- CsBaN₃O₆ (R3, No. 146): MACE-MPA-0 (machine-learned potential) bulk modulus 20 GPa
- NbAu₂ intermetallic (Cmcm, No. 63): DFT-PBEsol bulk modulus 199 GPa
- B4P2AsSb (P3m1): GFN1-xTB (tight binding) bulk modulus 151 GPa
- CoPdNi₄ intermetallic (P3m1, No. 156): PET-OMat-S (machine-learned potential) bulk modulus 195 GPa
- titanium zinc silicide TiZn₂Si (P4/mmm, No. 123): SOGGA bulk modulus 136 GPa
- Sc₃Pb intermetallic (Pm3̄m, No. 221): PET-OMat-S (machine-learned potential) bulk modulus 54 GPa
- lithium aluminum bismuth oxide LiAl₂BiO₆ (R3, No. 146): MACE-MPA-0+D3(BJ) (machine-learned potential) bulk modulus 157 GPa
- iron indium silicide FeIn₂Si (P6₃/mmc, No. 194): PET-OMat-S (machine-learned potential) (remark: doubtful: it relaxed to a cell whose proportions differ from the given one's by over 8%) bulk modulus 92 GPa